Computed values

| formula | case | theory | remark | work function φ [eV] |
|---|---|---|---|---|
| carbon | 2D sheet, +0.8% in-plane biaxial strain | WC | doubtful | 4.4 |
| NiSBr | 2D sheet | PBE | - | 5.3 |
| SnTaSe4 | 2D sheet | PBEsol | - | 5.3 |
| ordered Hf0.5Ti0.5Se1.5Te0.5 | 2D sheet | PBE | doubtful | 4.9 |
| NbW2S5Se | sheet, +3% uniaxial strain along a shortest lattice vector | r2SCAN | doubtful | 5.9 |
| ReWSe4 | 2D sheet | r2SCAN+rVV10 | - | 4.9 |
| FeVBr6 | 2D sheet, -1.6% in-plane biaxial strain | PBEsol | not the ground state | 5.7 |
| TaSnS2Te2 | 2D sheet | PBE | - | 5.1 |
| GaNaSe2 | 2D sheet, in the unit cell of InGaSe2 | LDA | doubtful | 5.1 |
| AgF2 | sheet | PBE+U | - | 7.0 |
| TaWSTe3 | 2D sheet | r2SCAN | doubtful | 4.8 |
| chromium ditelluride | 2D sheet, uniaxial Δa/a_0 = +1.6%, with a the shortest lattice vector | PBEsol | - | 5.1 |
| ordered ReSe0.5S1.5 | 2D sheet | RPBE | doubtful | 4.3 |
| HgSnTeSe | 2D sheet, uniaxially strained in-plane by +1.5%, normal to a shortest lattice vector, remaining dimensions unchanged | LDA | doubtful | 5.0 |
| ReTiS2Se2 | 2D sheet | PBEsol | doubtful | 5.7 |
| Ti3SeS5 | 2D sheet | PBEsol | - | 5.6 |
| TaW2S5Se | 2D sheet | PBE | doubtful | 5.4 |
| HfSeTe | 2D sheet | PBEsol | - | 4.8 |
| MoTaS4 | 2D sheet | r2SCAN | - | 6.1 |
| NbS2 | sheet, +2% biaxial strain in its plane | r2SCAN | - | 6.3 |
| SnMoS4 | 2D sheet | r2SCAN | - | 5.9 |
| WMoO6 | sheet | PBE | doubtful | 7.8 |
| VWS4 | 2D sheet | r2SCAN | - | 6.0 |
| NiO | sheet, +2.4% uniaxial strain in its plane, at right angles to a shortest lattice vector | RPBE | - | 4.4 |
| tantalum(IV) sulfide | 2D sheet, +1% in-plane biaxial strain | MS2 | - | 5.2 |
| NbVS4 | 2D sheet, uniaxial Δa/a_0 = +2%, with a the shortest lattice vector | LDA | doubtful | 6.2 |
| NbWSe4 | sheet | PBE | - | 5.3 |
| Ge2P2Te | 2D sheet | LDA | - | 5.1 |
| TiSSe | 2D sheet | PBE | doubtful | 5.5 |
| ZrSeTe | sheet | PBE | doubtful | 4.9 |
| SnGeRhVTe6 | 2D sheet | PBE | doubtful | 4.7 |
| MoReS4 | 2D sheet | PBEsol | - | 4.5 |